Simulation summary

Within RPBE//rev-vdW-DF2, the SiH3SiHSiH3 adsorbate on the silicon-terminated (10-12) face of TaSi2 already covered by 11.8 additional silicon atoms per square nanometer (1.53 nm² cell) (remark: the same calculation in rev-vdW-DF2 missed its lab check on clean surfaces; an adsorbate has partly split; an adsorbed state may be short-lived) is found to have a ΔE_ads relative to the clean surface (positive = weaker adsorption) of -0.06 eV.

AlH(CH3)2 on the Al-precovered (14.3 atoms nm⁻²), Al/Co-terminated CoAl(110) surface (0.91 nm² cell) was studied in RPBE//rev-vdW-DF2 (remark: the same calculation in rev-vdW-DF2 missed its lab check on clean surfaces; it may split as it lands; an adsorbed state may be short-lived), where its ΔE_ads relative to the clean surface (positive = weaker adsorption) equals 0.62 eV.

Ru(CO)4 adsorbed on Ru/Si-terminated CsCl-type RuSi(110) precovered with 4.1 I per nm² (0.97 nm² cell) was studied in r²SCAN+rVV10//rev-vdW-DF2 (remark: the same calculation in rev-vdW-DF2 missed its lab check on clean surfaces; it may split as it lands), where its ΔE_ads relative to the clean surface (positive = weaker adsorption) equals 1.07 eV.

adsorbed CH3 on the mixed Co/Si-terminated (100) surface of CoSi with an ethylcyclopentadienyl (EtCp) precoverage of 1.9 per nm² (1.56 nm² cell) was studied in RPBE//rev-vdW-DF2 (remark: the same calculation in rev-vdW-DF2 missed its lab check on clean surfaces; the clean surface's cell may differ in width), where its ΔE_ads relative to the clean surface (positive = weaker adsorption) equals 0.04 eV.

adsorbed SiHCl3 on the mixed Ni/Si-terminated (111) surface of NiSi with an ethylcyclopentadienyl (EtCp) precoverage of 1.9 per nm² (1.54 nm² cell) was studied in r²SCAN+rVV10//rev-vdW-DF2 (remark: the same calculation in rev-vdW-DF2 missed its lab check on clean surfaces; the clean surface's cell may differ in width), where its ΔE_ads relative to the clean surface (positive = weaker adsorption) equals -0.11 eV.

CH3OH adsorbed on Ru(10-15) precovered with 1.2 chd per nm² (1.69 nm² cell, chd: 1,3-cyclohexadiene) was studied in optB88-vdW//rev-vdW-DF2 (remark: the same calculation in rev-vdW-DF2 missed its lab check on clean surfaces; the clean surface's cell may differ in width), where its ΔE_ads relative to the clean surface (positive = weaker adsorption) equals 0.19 eV.

Within r²SCAN+rVV10//rev-vdW-DF2, SiHCl2 adsorbed on Si-terminated MnP-type RhSi(011) (axes b < a < c) precovered with 4.4 CH2CHCH2 per nm² (1.58 nm² cell) (remark: the same calculation in rev-vdW-DF2 missed its lab check on clean surfaces; the layer rearranges into a higher form than its reference, and a lower one may exist; an adsorbed state may be short-lived) is found to have a ΔE_ads relative to the clean surface (positive = weaker adsorption) of 1.02 eV.

Cu(dmap)2 adsorbed on Al-terminated θ-CuAl2(001) precovered with 10.9 O per nm² (1.83 nm² cell, dmap: 1-dimethylamino-2-propoxide) was studied in RPBE//rev-vdW-DF2 (remark: the same calculation in rev-vdW-DF2 missed its lab check on clean surfaces; the surface itself rearranges; the layer rearranges into a higher form than its reference, and a lower one may exist; an adsorbed state may be short-lived; it may split as it lands; a bond is so stretched that an adsorbate may be little more than its pieces; the layer has a lower arrangement that the search missed; the clean surface was searched harder than the layer; it binds differently on the clean surface), where its ΔE_ads relative to the clean surface (positive = weaker adsorption) equals 0.95 eV.

AlCl3 adsorbed on Al-terminated RuAl(100) precovered with 1.9 dmbd per nm² (1.61 nm² cell, dmbd: 2,3-dimethylbutadiene) was studied in optB88-vdW//rev-vdW-DF2 (remark: the same calculation in rev-vdW-DF2 missed its lab check on clean surfaces; the clean surface's cell may differ in width), where its ΔE_ads relative to the clean surface (positive = weaker adsorption) equals 0.00 eV.

a SiH3SiHSiH3 adsorbate on Si-terminated CoSi2(111) bearing 9.0 Cl atoms nm⁻² (1.12 nm² cell) was studied in r²SCAN+rVV10//rev-vdW-DF2 (remark: the same calculation in rev-vdW-DF2 missed its lab check on clean surfaces; the layer rearranges into a higher form than its reference, and a lower one may exist; a bond is so stretched that an adsorbate may be little more than its pieces; an adsorbed state may be short-lived; may include a further rebuilding of the surface; the clean surface was searched harder than the layer), where its ΔE_ads relative to the clean surface (positive = weaker adsorption) equals 2.71 eV.

Within optB88-vdW//rev-vdW-DF2, SiHCl3 adsorbed on Si-terminated C54-TiSi2(111) precovered with 4.4 CH3CH(CH3)O per nm² (1.36 nm² cell) (remark: the same calculation in rev-vdW-DF2 missed its lab check on clean surfaces; the surface itself rearranges; the layer rearranges into a lower form than its reference; a pose with a barely broken bond is lower; an adsorbed state may be short-lived; the search may have missed a lower arrangement of the layer) is found to have a ΔE_ads relative to the clean surface (positive = weaker adsorption) of 0.05 eV.

MoO2(acac)2 on Mo(321) bearing 7.8 H per square nanometre (1.67 nm² cell, acac: acetylacetonate) was studied in rev-vdW-DF2 (remark: this method missed its lab check on clean surfaces; an adsorbed state may be short-lived), where its ΔE_ads relative to the clean surface (positive = weaker adsorption) equals 0.78 eV.

Within rev-vdW-DF2, Al(N(CH3)2)3 adsorbed on Al/Ni-terminated NiAl(110) precovered with 4.3 N(CH3)2 per nm² (1.64 nm² cell) (remark: this method missed its lab check on clean surfaces; the search may have missed a lower arrangement of the layer; it binds differently on the clean surface) is found to have a ΔE_ads relative to the clean surface (positive = weaker adsorption) of 1.93 eV.

Within r²SCAN+rVV10//rev-vdW-DF2, RhF6 on Rh(111) with 15.9 preadsorbed Zn atoms per nm² (1.01 nm² cell) (remark: the same calculation in rev-vdW-DF2 missed its lab check on clean surfaces; it may split as it lands; the energy of spin polarization is rev-vdW-DF2's; the slab's lower magnetic state isn't used; it binds differently on the clean surface) is found to have a ΔE_ads relative to the clean surface (positive = weaker adsorption) of -1.47 eV.

Within optB88-vdW//rev-vdW-DF2, a SiH3N(CH3)2 adsorbate on Si-terminated NiSi2(111) bearing 8.7 Cl atoms nm⁻² (1.15 nm² cell) (remark: the same calculation in rev-vdW-DF2 missed its lab check on clean surfaces; the surface itself rearranges; it binds differently on the clean surface) is found to have a ΔE_ads relative to the clean surface (positive = weaker adsorption) of 0.42 eV.

Within rev-vdW-DF2, HCOOH adsorbed on Ir(111) precovered with 1.9 (MeCp) per nm² (1.61 nm² cell) (remark: this method missed its lab check on clean surfaces; the clean surface's cell may differ in width) is found to have a ΔE_ads relative to the clean surface (positive = weaker adsorption) of 0.13 eV.

a TiCl4 adsorbate on Al-terminated Al3Ti(110) bearing 17.1 H atoms nm⁻² (1.4 nm² cell) was studied in r²SCAN+rVV10//rev-vdW-DF2 (remark: the same calculation in rev-vdW-DF2 missed its lab check on clean surfaces; an adsorbed state may be short-lived; the search may have missed a lower arrangement of the layer; it binds differently on the clean surface), where its ΔE_ads relative to the clean surface (positive = weaker adsorption) equals 0.88 eV.

H2 on Al/Ir-terminated IrAl(110) in the presence of preadsorbed chlorine (7.8 × 10¹⁴ atoms/cm²) (1.02 nm² cell) was studied in r²SCAN+rVV10//rev-vdW-DF2 (remark: the same calculation in rev-vdW-DF2 missed its lab check on clean surfaces; it may split as it lands), where its ΔE_ads relative to the clean surface (positive = weaker adsorption) equals 0.01 eV.

NbCl5 on Si-terminated NbSi2(10-12) with 6.5 preadsorbed CH3 per nm² (1.53 nm² cell) was studied in rev-vdW-DF2 (remark: this method missed its lab check on clean surfaces; the surface itself rearranges; includes a transfer of charge that depends on the cell, and is probably overstated; it may split as it lands; may include a further rebuilding of the surface; the clean surface was searched harder than the layer; it binds differently on the clean surface), where its ΔE_ads relative to the clean surface (positive = weaker adsorption) equals 1.63 eV.

the MoO2Cl adsorbate on the silicon-terminated (110) face of Mo3Si already covered by 17.7 additional silicon atoms per square nanometer (1.35 nm² cell) was studied in optB88-vdW//rev-vdW-DF2 (remark: the same calculation in rev-vdW-DF2 missed its lab check on clean surfaces; the search may have missed a lower arrangement of the layer; the clean surface was searched harder than the layer), where its ΔE_ads relative to the clean surface (positive = weaker adsorption) equals 0.68 eV.

Within optB88-vdW//rev-vdW-DF2, MoCl4 adsorbed on Si-terminated tetragonal MoSi2(112) precovered with 7.3 H per nm² (1.24 nm² cell) (remark: the same calculation in rev-vdW-DF2 missed its lab check on clean surfaces; it may split as it lands) is found to have a ΔE_ads relative to the clean surface (positive = weaker adsorption) of 0.67 eV.